Calculated properties

At the hybrid DFT (HSE06) level, the point defect N_C (site 2 of 4) in monoclinic hafnium titanium carbide (Hf5Ti2C7) (C2/m) (sublattice concentration 1/21) shows a substitution energy of -2.31 eV.
At the r2SCAN+D3(BJ)-ATM level, the neutral point defect v_Hf (next to 6 Te) in trigonal Hf2TaSe3Te3 (P3m1) (periodic cell with 36 atoms) shows a density of states within about 0.4 eV of the Fermi level of 0.431 states/eV per atom.